According to B2GP-PLYP-D3(BJ)//ωB97X-D3(BJ), the gas-phase dissociative ionization e⁻ + NHMe → CH2=NH⁺ + H + 2 e⁻ (parent molecule: methylaminyl radical) (remark: not checked against measurements) has a thermochemical threshold energy at 0 K of 11.12 eV.
At the rev-vdW-DF2//r²SCAN+rVV10 level, the reaction SiH4(g) + Cl* → H* + SiH3Cl(g) (exchange with a surface group; the two bonds swap partners) at a surface Si atom on Cl-covered Si(001)-2×1, strained by −1.5% in its plane (surface supercell of 2.29 nm²) (remark: not checked against measurements) shows an activation barrier (from the adsorbed state) of 1.55 eV, a transition-state energy (relative to the separated reactants) of 1.42 eV and a reverse barrier (from the adsorbed products) of 1.21 eV.
At the r²SCAN + T-matrix and Boltzmann transport level, Mo on In's site in zinc-blende InP in F-43m (charge +1, 2 unpaired electrons, no free-carrier scattering) (remark: this method missed its lab check on dopants that give free carriers; the defect's scattering is probably a little low; leaves out scattering by the defect's spin or reorientation) shows a threshold defect concentration (lowering the lattice thermal conductivity at 300 K by 10%) of 1e+19 cm⁻³ and a threshold defect concentration (lowering the lattice thermal conductivity at 300 K by 50%) of 1.5e+20 cm⁻³.
At the transition-state theory on HSE06-D3(BJ)//r²SCAN+rVV10 level, the reaction O-H* + Ru(EtCp)2 → O-Ru(EtCp)* + EtCpH (Ru(EtCp)2 = bis(ethylcyclopentadienyl)ruthenium) at a full inhibitor layer of aniline (bound by aniline + OH* → C6H6N* + H2O; 2.3 per nm²) on hydroxylated m-ZrO2(-111) with 4.5 × 10¹⁴ bridging OH/cm² (in-plane cell area 1.33 nm², pressure of the gas 10 Pa) (remark: not checked against measurements; from a constrained structure, not a true saddle; with estimated vibrations) shows a log10 of the net rate per site in s⁻¹, ignoring competing reactions (150 °C) of -14.8, a log10 of the net rate per site in s⁻¹, ignoring competing reactions (250 °C) of -12.4 and a log10 of the net rate per site in s⁻¹, ignoring competing reactions (350 °C) of -10.7.